First-principles data

We ran mBEEF on NaMg3CdP3 (Pmm2) and found that its mean electron mass is 0.41 electron masses. In experiments on unstrained TeZn (cubic, F-43m), the electron mass is 0.122 m_e. When zinc-blende TeZn (shear strain of +1.12% between the [110] and [001] directions) is calculated with SG4, the mean electron mass is 0.09 electron masses.